Calculated properties

With r2SCAN meta-GGA, we obtain for a neutral Zn-on-Sc antisite in ScZn2Ge (space group P4/mmm) (32-atom cell) a DOS within ~0.4 eV of EF of 0.307 states/eV per atom.

Calculations on O_i^{0} in La7YCo3 (space group P3) (simulation box of 33 atoms) with HSE06 hybrid DFT yield a DOS within ~0.4 eV of EF of 0.819 states/eV per atom.